Formula & System & Theory & Remark & E_ads (negative for stable adsorption) [eV] \\
\hline
SiH2(NHtBu)2 adsorbed on bare hexagonal La2O3(0001) & adsorbed as the whole molecule, 0.83 per square nanometre & r2SCAN+rVV10 & not checked against measurements & -1.75 \\
acetylacetone (enol) adsorbed on Ge(111), with one Cl on each top Ge atom & adsorbed as the whole molecule, 0.80 per square nanometre & HSE06-D3//r2SCAN+rVV10 & not checked against measurements & -0.41 \\